First-principles data

Calculations on BaAsO3 (Fm-3m) with HSE06 yield a formation energy from the elements of -1.85 eV atom⁻¹.

Calculations on ordered W$_{2}$Al$_{0.75}$Ga$_{0.25}$ (Immm, no. 71) with PBEsol yield a formation energy from the elements of 0.05 eV atom⁻¹.

With LDA, we obtain for LuH$_{2}$Se$_{2}$Cl (P2$_{1}$/m, no. 11) (remark: doubtful: it relaxed to a cell whose proportions differ from the given one's by over 8%) a formation energy from the elements of -1.05 eV atom⁻¹.

With LDA, we obtain for YGaO$_{3}$ (R32, no. 155) a formation energy from the elements of -2.95 eV atom⁻¹.

With r2SCAN, we obtain for La$_{2}$AgSi (Fm-3m, no. 225) a formation energy from the elements of -0.48 eV atom⁻¹.

Calculations on ZnSiN2 (P3m1) with PBEsol yield a formation energy from the elements of -0.61 eV atom⁻¹.

With BEEF-vdW, we obtain for Na$_{2}$Mg$_{2}$SbAs (P4mm, no. 99) (1:1 superlattice) a formation energy from the elements of -0.55 eV atom⁻¹.

Calculations on NbNiCu$_{2}$ (P4mm, no. 99) with HSE06 yield a formation energy from the elements of 0.05 eV atom⁻¹.

Calculations on HfTi2Cu2NiAl3 (Amm2) with MACE-MPA-0 (machine-learned potential) yield a formation energy from the elements of -0.43 eV atom⁻¹.

With HSE06, we obtain for HfTaC$_{2}$ (Pmmn, no. 59) (remark: doubtful: it includes the strain energy of another functional's geometry) a formation energy from the elements of -0.94 eV atom⁻¹.

Calculations on Cd$_{2}$Zn$_{2}$S$_{3}$Se (Pmm2, no. 25) with PBEsol yield a formation energy from the elements of -0.69 eV atom⁻¹.

With PBEsol, we obtain for Sc3NiAl3Si2 (P-62m) a formation energy from the elements of -0.78 eV atom⁻¹.